Calculated properties

Within r²SCAN, Ir6Si4Sr in P-6m2 is found to have a zz component of the Sr electric-field-gradient tensor in its principal axis system of -4.48 ×10²¹ V/m², a strontium electric field gradient (EFG) asymmetry parameter of 0.00, an absolute value of eQV_zz/h at the strontium nucleus of 33.0 MHz and a highest Sr NQR frequency of 5.50 MHz.

ScMoGe in P4/nmm was studied in r²SCAN, where its zz component of the Sc electric-field-gradient tensor in its principal axis system equals -1.67 ×10²¹ V/m², its scandium electric field gradient (EFG) asymmetry parameter equals 0.00, its absolute value of eQV_zz/h at the scandium nucleus equals 8.86 MHz, its highest Sc NQR frequency equals 1.90 MHz, its zz component of the Ge electric-field-gradient tensor in its principal axis system equals -2.49 ×10²¹ V/m² and its germanium electric field gradient (EFG) asymmetry parameter equals 0.00.

Within r²SCAN, B5K2O12SrV in P21 is found to have a zz component of the Sr electric-field-gradient tensor in its principal axis system of -5.42 ×10²¹ V/m², a strontium electric field gradient (EFG) asymmetry parameter of 0.54, an absolute value of eQV_zz/h at the strontium nucleus of 40.0 MHz, a highest Sr NQR frequency of 6.50 MHz, a zz component of the V electric-field-gradient tensor in its principal axis system of -2.77 ×10²¹ V/m² and a vanadium electric field gradient (EFG) asymmetry parameter of 0.88.

Within r2SCAN+rVV10, La8P3SeTe4 in R-3m is found to have a zz component of the P electric-field-gradient tensor in its principal axis system of -0.33 ×10²¹ V/m², a phosphorus electric field gradient (EFG) asymmetry parameter of 0.86, a zz component of the Se electric-field-gradient tensor in its principal axis system of 0.40 ×10²¹ V/m² and a selenium electric field gradient (EFG) asymmetry parameter of 0.00.